Computed values

Q: What does r2SCAN+rVV10 give for C12H8MnN10 in P-1, #2?
A: The splitting between the top valence band and the next same-spin band is 0.34 eV.

Task: estimate the r2SCAN+rVV10 shifted to the HSE06 gap result for C10H14Cl2F5N3Ti in C2/c, #15.
Answer: refractive index n for 589 nm light polarised at 27° to the c axis 1.58, index of refraction at 589 nm along a principal axis tilted 46° from a 1.75 and b-axis refractive index at 589 nm 1.99

Task: estimate the HSE06 result for Sr2ZnSb2 in Ibam.
Answer: calculated Eg^dir 0.91 eV, calculated electronic band gap Eg with SOC included 0.20 eV and calculated lowest direct energy gap with spin–orbit effects 0.72 eV

Q: What does r2SCAN give for RhIr in C2/m, #12?
A: The stiffness coefficient c11 is 647 GPa, the stiffness coefficient c12 is 154 GPa, the stiffness coefficient c13 is 188 GPa, the stiffness coefficient c22 is 634 GPa, the stiffness coefficient c23 is 210 GPa and the stiffness coefficient c33 is 589 GPa.